DFT results

Compound	Symmetry	Case	Theory	(0/−) charge transition level above the VBM [eV]	(0/−) charge transition level below the CBM [eV]
Ag2GeS3	Cmc21	Ag vacancy	DFT-HSE06	0.12	1.52
Cd2Te3Zn	Cc	Li_Cd, site 4a at 0 0.08 0	DFT-HSE06	0.05	1.71